DFT-r2SCAN predicts that a Ga atom (neighbours O at 1.81, 1.84, 1.88 and 1.89 Å; nearest metal In at 3.01 Å; 1.97 Å from the defect) at an O vacancy (charge +1; the missing O was bonded to 3 Ga; nearest metals Ga at 1.9 Å, Ga at 2.0 Å, Ga at 2.5 Å, In at 3.2 Å and Ga at 3.3 Å) in amorphous In-Ga mixed oxide with a molar In-to-Ga ratio of 1:2 (remark: not checked against measurements; a learned potential made the glass; it may ionize in a larger cell; this method's Ga and In couplings were 30 to 70% too small in two measured radicals; the isotropic part lacks core polarization; this form is never the stable one in HSE06) has an A_iso(⁶⁹Ga) of 125 MHz, a smallest-magnitude principal value of the ⁶⁹Ga hyperfine tensor of 119 MHz, a ⁶⁹Ga hyperfine coupling A_yy (intermediate-magnitude principal value) of 120 MHz and a principal ⁶⁹Ga HFCC (largest in magnitude) of 137 MHz.
HSE06 on r2SCAN geometries predicts that a Ga atom (neighbours O at 1.88, 1.90, 1.90 and 1.99 Å; nearest metal Ga at 2.76 Å; 2.0 Å from the defect) at an O vacancy (charge +1; the missing O was bonded to 3 Ga; nearest metals Ga at 1.7 Å, Ga at 2.0 Å, Ga at 2.8 Å, Ga at 3.1 Å and Ga at 3.4 Å) in amorphous form of Ga2O3 (remark: not checked against measurements; a learned potential made the glass; it may ionize in a larger cell; this method's Ga and In couplings were 30 to 70% too small in two measured radicals; the isotropic part lacks core polarization; this form is never the stable one in HSE06) has an A_iso(⁶⁹Ga) of 1166 MHz, a smallest-magnitude principal value of the ⁶⁹Ga hyperfine tensor of 1134 MHz, a ⁶⁹Ga hyperfine coupling A_yy (intermediate-magnitude principal value) of 1139 MHz and a principal ⁶⁹Ga HFCC (largest in magnitude) of 1226 MHz.
HSE06 on r2SCAN geometries predicts that a Ga atom (neighbours O at 1.84, 1.85, 1.89 and 2.03 Å; nearest metal Ga at 2.73 Å; 1.61 Å from the defect) at an O vacancy (charge +1; the missing O was bonded to 1 In, 1 Ga and 1 Zn; nearest metals Ga at 1.6 Å, Zn at 1.8 Å, In at 2.0 Å, Zn at 3.4 Å and In at 3.4 Å) in amorphous InGaZnO4 (cooled at 3 K/ps) (remark: not checked against measurements; a learned potential made the glass; this method's Ga and In couplings were 30 to 70% too small in two measured radicals; the isotropic part lacks core polarization; this form is never the stable one in HSE06) has an A_iso(⁶⁹Ga) of 606 MHz, a smallest-magnitude principal value of the ⁶⁹Ga hyperfine tensor of 584 MHz, a ⁶⁹Ga hyperfine coupling A_yy (intermediate-magnitude principal value) of 585 MHz and a principal ⁶⁹Ga HFCC (largest in magnitude) of 650 MHz.
HSE06 on r2SCAN geometries gives a Ga atom (neighbours O at 1.88, 1.89, 1.94, 1.98 and 1.99 Å; nearest metal Ga at 2.80 Å; 2.9 Å from the defect) at interstitial H (charge 0; as H on metal; nearest metals Ga at 2.1 Å, Ga at 2.2 Å, Ga at 2.9 Å, Ga at 2.9 Å and In at 3.1 Å) in amorphous In-Ga mixed oxide with a molar In-to-Ga ratio of 1:5 (remark: a learned potential made the glass; the structure isn't a minimum in HSE06; this method's Ga and In couplings were 30 to 70% too small in two measured radicals; the isotropic part lacks core polarization; this form is never the stable one in HSE06) an A_iso(⁶⁹Ga) of -24.1 MHz, a smallest-magnitude principal value of the ⁶⁹Ga hyperfine tensor of -23.5 MHz, a ⁶⁹Ga hyperfine coupling A_yy (intermediate-magnitude principal value) of -24.3 MHz and a principal ⁶⁹Ga HFCC (largest in magnitude) of -24.5 MHz.
DFT-r2SCAN predicts that a Ga atom (neighbours O at 1.81, 1.84 and 1.95 Å; nearest metal Zn at 2.95 Å; 1.67 Å from the defect) with the most spin in its sphere at an O vacancy (charge +1; the missing O was bonded to 1 In, 2 Ga and 1 Zn; nearest metals Ga at 1.7 Å, Zn at 2.0 Å, Ga at 2.3 Å, In at 2.4 Å and Ga at 3.5 Å) in amorphous In-Ga-Zn oxide (In:Ga:Zn = 1:4:1) (remark: not checked against measurements; a learned potential made the glass; this method's Ga and In couplings were 30 to 70% too small in two measured radicals; the isotropic part lacks core polarization; this form is never the stable one in HSE06) has an A_iso(⁶⁹Ga) of 1732 MHz, a smallest-magnitude principal value of the ⁶⁹Ga hyperfine tensor of 1660 MHz, a ⁶⁹Ga hyperfine coupling A_yy (intermediate-magnitude principal value) of 1661 MHz and a principal ⁶⁹Ga HFCC (largest in magnitude) of 1874 MHz.
LAK on r2SCAN geometries predicts that a Ga atom (neighbours O at 1.81, 1.84 and 1.88 Å; nearest metal Zn at 2.93 Å; 1.62 Å from the defect) with the most spin in its sphere at an O vacancy (charge +1; the missing O was bonded to 1 In, 1 Ga and 2 Zn; nearest metals Ga at 1.6 Å, Zn at 1.8 Å, In at 2.6 Å, Zn at 2.8 Å and Ga at 3.4 Å) in amorphous phase of In-Ga-Zn-O with 1:3:2 cation stoichiometry (remark: not checked against measurements; a learned potential made the glass; the isotropic part lacks core polarization; this form is never the stable one in HSE06) has an A_iso(⁶⁹Ga) of 2149 MHz, a smallest-magnitude principal value of the ⁶⁹Ga hyperfine tensor of 2072 MHz, a ⁶⁹Ga hyperfine coupling A_yy (intermediate-magnitude principal value) of 2075 MHz and a principal ⁶⁹Ga HFCC (largest in magnitude) of 2302 MHz.
LAK on r2SCAN geometries gives a Ga atom (neighbours O at 1.88, 1.89, 1.91 and 2.00 Å; nearest metal Zn at 2.77 Å; 1.77 Å from the defect) with the most spin in its sphere at an O vacancy (charge +1; the missing O was bonded to 2 In and 1 Ga; nearest metals Ga at 1.8 Å, In at 2.2 Å, In at 2.2 Å, Ga at 3.3 Å and Ga at 3.5 Å) in amorphous phase of In-Ga-Zn-O with 1:1:2 cation stoichiometry (remark: not checked against measurements; a learned potential made the glass; it may ionize in a larger cell; the isotropic part lacks core polarization; this form is never the stable one in HSE06) an A_iso(⁶⁹Ga) of 760 MHz, a smallest-magnitude principal value of the ⁶⁹Ga hyperfine tensor of 721 MHz, a ⁶⁹Ga hyperfine coupling A_yy (intermediate-magnitude principal value) of 723 MHz and a principal ⁶⁹Ga HFCC (largest in magnitude) of 837 MHz.
HSE06 on r2SCAN geometries predicts that a Ga atom (neighbours O at 1.86, 1.88 and 1.88 Å; H at 1.71 Å; nearest metal Ga at 2.74 Å; 1.57 Å from the defect) at an O vacancy holding one H (charge 0; as H on metal; the missing O was bonded to 3 Ga; nearest metals Ga at 1.6 Å, Ga at 1.8 Å, Ga at 2.0 Å, Ga at 3.5 Å and Ga at 3.5 Å) in amorphous Ga-Zn mixed oxide with a molar Ga-to-Zn ratio of 5:1 (remark: not checked against measurements; a learned potential made the glass; the structure isn't a minimum in HSE06; this method's Ga and In couplings were 30 to 70% too small in two measured radicals; the isotropic part lacks core polarization; this form is never the stable one in HSE06) has an A_iso(⁶⁹Ga) of 346 MHz, a smallest-magnitude principal value of the ⁶⁹Ga hyperfine tensor of 309 MHz, a ⁶⁹Ga hyperfine coupling A_yy (intermediate-magnitude principal value) of 310 MHz and a principal ⁶⁹Ga HFCC (largest in magnitude) of 420 MHz.
LAK on r2SCAN geometries predicts that a Ga atom (neighbours O at 1.82, 1.84, 1.84 and 1.88 Å; nearest metal Zn at 3.01 Å; 4.8 Å from the defect) at an O vacancy (charge +1; the missing O was bonded to 2 Ga and 1 Zn; nearest metals Ga at 1.8 Å, Zn at 2.2 Å, Ga at 2.9 Å, Zn at 2.9 Å and Ga at 3.2 Å) in amorphous Ga-Zn mixed oxide with a molar Ga-to-Zn ratio of 1:1 (remark: not checked against measurements; a learned potential made the glass; the isotropic part lacks core polarization; this form is never the stable one in HSE06) has an A_iso(⁶⁹Ga) of 45.6 MHz, a smallest-magnitude principal value of the ⁶⁹Ga hyperfine tensor of 42.4 MHz, a ⁶⁹Ga hyperfine coupling A_yy (intermediate-magnitude principal value) of 43.0 MHz and a principal ⁶⁹Ga HFCC (largest in magnitude) of 51.4 MHz.
DFT-r2SCAN gives a Ga atom (neighbours O at 1.79, 1.86 and 1.86 Å; nearest metal Zn at 2.55 Å; 1.63 Å from the defect) with the most spin in its sphere at an O vacancy (charge +1; the missing O was bonded to 1 Ga and 2 Zn; nearest metals Ga at 1.6 Å, Zn at 1.7 Å, Zn at 2.6 Å, Ga at 3.0 Å and Zn at 3.7 Å) in amorphous phase of In-Ga-Zn-O with 1:3:6 cation stoichiometry (remark: not checked against measurements; a learned potential made the glass; this method's Ga and In couplings were 30 to 70% too small in two measured radicals; the isotropic part lacks core polarization; this form is never the stable one in HSE06) an A_iso(⁶⁹Ga) of 895 MHz, a smallest-magnitude principal value of the ⁶⁹Ga hyperfine tensor of 827 MHz, a ⁶⁹Ga hyperfine coupling A_yy (intermediate-magnitude principal value) of 831 MHz and a principal ⁶⁹Ga HFCC (largest in magnitude) of 1029 MHz.
LAK on r2SCAN geometries gives a Ga atom (neighbours O at 1.83, 1.89, 1.89 and 2.06 Å; nearest metal In at 2.96 Å; 1.69 Å from the defect) at an O vacancy (charge +1; the missing O was bonded to 3 In and 1 Ga; nearest metals Ga at 1.7 Å, In at 1.9 Å, In at 2.4 Å, In at 3.2 Å and Ga at 3.4 Å) in amorphous In-Ga mixed oxide with a molar In-to-Ga ratio of 3:1 (remark: not checked against measurements; a learned potential made the glass; it may ionize in a larger cell; the isotropic part lacks core polarization; this form is never the stable one in HSE06) an A_iso(⁶⁹Ga) of 826 MHz, a smallest-magnitude principal value of the ⁶⁹Ga hyperfine tensor of 788 MHz, a ⁶⁹Ga hyperfine coupling A_yy (intermediate-magnitude principal value) of 790 MHz and a principal ⁶⁹Ga HFCC (largest in magnitude) of 898 MHz.
LAK on r2SCAN geometries predicts that a Ga atom (neighbours O at 1.78, 1.83, 1.88 and 1.90 Å; nearest metal Ga at 2.97 Å; 4.34 Å from the defect) at an O vacancy (charge +1; the missing O was bonded to 3 Ga; nearest metals Ga at 1.8 Å, Ga at 1.8 Å, Ga at 2.6 Å, Ga at 3.5 Å and Ga at 3.5 Å) in amorphous Ga-Zn mixed oxide with a molar Ga-to-Zn ratio of 2:1 (remark: not checked against measurements; a learned potential made the glass; the isotropic part lacks core polarization; this form is never the stable one in HSE06) has an A_iso(⁶⁹Ga) of 50.5 MHz, a smallest-magnitude principal value of the ⁶⁹Ga hyperfine tensor of 47.7 MHz, a ⁶⁹Ga hyperfine coupling A_yy (intermediate-magnitude principal value) of 48.0 MHz and a principal ⁶⁹Ga HFCC (largest in magnitude) of 55.7 MHz.